Simulation summary

Crystal; System; Method; Remark; Result
H/Si(110) at a coverage of one H on every top-layer Si atom; etch step (*Si)(*SiH)2Si(CH3) + HF(g) → (*Si)(*SiH)SiF(CH3) + *SiH2 (HF breaking the Si-Si chain bond), cell area 1.25 nm²; r2SCAN+rVV10; its k-points omit Γ, so the gap may be too wide; "calculated initial thin-slab band gap including surface states 2.07 eV; calculated transition-state bandgap of the thin slab with surface states 2.03 eV; calculated thin-slab band gap including surface states with the products adsorbed 2.03 eV"
amorphous In-Ga-Zn-O (In:Ga:Zn = 1:1:2); "O atom (bonded to 1 Ga and 3 Zn; 3.14 Å from the defect) at interstitial H (charge -1; as a hydroxyl; nearest metals Zn at 2.4 Å, Zn at 2.5 Å, Zn at 2.5 Å, Ga at 2.5 Å and Zn at 2.9 Å)"; r²SCAN; "such values missed their lab check; a learned potential made the glass; it may ionize in a larger cell; metals trap two of the electrons, and in HSE06 such forms are almost never as stable as charge +1"; "C_Q (e²qQ/h) of ¹⁷O 2.02 MHz; electric field gradient asymmetry parameter 0.76"